Computed values

| Crystal | System | Functional | Remark | Result |
|---|---|---|---|---|
| clean Mo(110) surface | B atom (bonded to 3 F, and to 3 Mo of the surface) of intact adsorbed BF3, coverage 0.89 per nm² | PBEsol ΔSCF on r2SCAN+rVV10 geometries | its lab check passed, but had no case like this | binding energy of the B 1s photoemission line (zero at the Fermi level, calibrated using one measured line) 192.81 eV |
| hydroxylated α-Al2O3(0001) slab carrying 15.3 bridging OH groups per square nanometer of surface | B atom (in B2H5; bonded to 4 H and B) of the adsorbed product of the step O-H* + B2H6 → O-B2H5* + H2, coverage 0.73 per nm² | r2SCAN ΔSCF on r2SCAN+rVV10 geometries | its lab check passed, but had no case like this; the product may have lower forms | B 1s binding energy (referenced to the vacuum level of the adsorbate-free surface, calibrated to one measured line) 193.99 eV |
| OH-terminated amorphous SiO2 (4.1 OH nm⁻²) | B atom (bonded to 3 O of the surface) of the adsorbed product of the step O-H* + (O)2BCl* → (O)3B* + HCl (earlier: BCl3 binds at O-H and loses Cl as HCl, then the grafted group loses Cl as HCl to another O-H), coverage 0.69 per nm² | r2SCAN ΔSCF on r2SCAN+rVV10 geometries | its lab check passed, but had no case like this; one small patch, and a learned potential made the glass; the surface is metastable, as it has a lower form; the product may have lower forms | B 1s binding energy (referenced to the vacuum level of the adsorbate-free surface, calibrated to one measured line) 199.06 eV |